Simulation summary

With PBEsol on HSE06 geometries, we obtain for a Ti interstitial (Ti_i) in diamond cubic Si (Fd-3m) (charge +1, spin 3/2, about Td symmetry, nucleus: Si with 4 Si at 2.33 to 2.42 Å and 1 Ti at 2.47 Å, 2.47 Å from the atom with the most spin, mean of 4 alike) (remark: the isotropic part lacks core polarization) a Si-29 contact hyperfine constant of -4.04 MHz and an axial component b of the ²⁹Si hyperfine tensor (A∥ = a + 2b) of -0.42 MHz.
Calculations on the complex formed by Ge incorporated on the Si sublattice and B incorporated on the Si sublattice (Ge_Si–B_Si) in alpha-quartz SiO2 (charge +1, spin 1, about C1 symmetry, nucleus: Si with 4 O at 1.59 to 1.69 Å, 1.69 Å from the atom with the most spin) with PBEsol on HSE06 geometries (remark: HSE06, which gave the structure, may spread the hole too far; the isotropic part lacks core polarization) yield a Si-29 contact hyperfine constant of 8.65 MHz and an axial component b of the ²⁹Si hyperfine tensor (A∥ = a + 2b) of -0.30 MHz.
Calculations on B on C's site next to interstitial O in 4H-SiC (P63mc) (4H polytype, charge 0, spin 1/2, on the hexagonal site of C, about Cs symmetry, nucleus: Si with 3 C at 1.87 to 1.89 Å and 1 B at 1.89 Å, 1.89 Å from the atom with the most spin, mean of 2 alike) with HSE06 (remark: this charge is never the stable one; the isotropic part lacks core polarization) yield a Si-29 contact hyperfine constant of 19.8 MHz and an axial component b of the ²⁹Si hyperfine tensor (A∥ = a + 2b) of 1.13 MHz.
With PBEsol on HSE06 geometries, we obtain for the complex formed by a H interstitial and a Si antisite on the N site (H_i–Si_N) in β-Si3N4 (P6_3/m) (charge -1, spin 1/2, on the N site with 3 Si at a mean 1.74 Å, about C1 symmetry, nucleus: Si with 3 N at 1.77 to 1.78 Å and 1 Si at 2.22 Å, 2.22 Å from the atom with the most spin) (remark: this charge is never the stable one; the isotropic part lacks core polarization) a Si-29 contact hyperfine constant of -362 MHz and an axial component b of the ²⁹Si hyperfine tensor (A∥ = a + 2b) of -16.2 MHz.